Formula & Theory & Average ¹³C NMR chemical shift [ppm] \\
\hline
T2-Al$_{2}$MgC$_{2}$ & an NMR calculation (GIPAW in r2SCAN-L, calibrated on measured shifts) & 46.4 \\